DFT results

SiO2 layer on Si(001) (model no. 2), Si dangling bond (backed by three Si, a centre of the Pb family) near the interface, 1.2 Å into the Si from interface 2, total charge 0, reaction: Si-H + NH3 → Si-NH2 + H2 / r2SCAN + harmonic transition-state theory (remark: one path at one site in one model; the bonds that change differ from those named; the products have a lower arrangement; only H's modes are counted; no tunnelling; not checked against measurements) / kinetic isotope effect on the reverse rate, hydrogen over deuterium (at 125 °C) 2.4 / kinetic isotope effect on the reverse rate, hydrogen over deuterium (at 400 °C) 2.1